Zr4Co3NiSi4 (space group Pm) by MS-PBEl (remark: doubtful: it includes the strain energy of another functional's geometry) → energy of mixing ΔE_mix (reference states: ZrCoSi and ZrNiSi, both in space group Pnma) 5.162 meV atom⁻¹